First-principles data

[MACE-MPA-0 (machine-learned potential)] tetragonal TiHf₃O₈ (I4̄2m, #121): volume per atom = 11.1 Å³/atom
[GGA-PBEsol] hexagonal RhLi (P6̄m2, #187), (112̄0) face, thickness t = 6.6 Å: average nearest-neighbor distance = 2.571 angstrom, slab thickness between the outermost nuclei = 5.897 angstrom, minimum distance between any two atoms = 2.514 angstrom
[GGA-PBE] cubic OsCa₂H₆ (Fm3̄m, #225), (111) face, thickness t = 16.5 Å: E_vac − E_VBM = 3.80 eV
[GGA-PBEsol] orthorhombic NiPtSi₂ (Pmn2₁, #31), (100) face, thickness t = 5.2 Å: surface formation energy = 1.86 J/m2